Calculated properties

* B diffusion along the Σ3 (111)[1-10] symmetric tilt grain boundary in bcc W: RPBE (remark: the same calculation in r2SCAN missed its lab check) activation energy for migration of interstitial B along [1-10] 2.32 eV, activation energy for migration of interstitial B along [11-2] 2.32 eV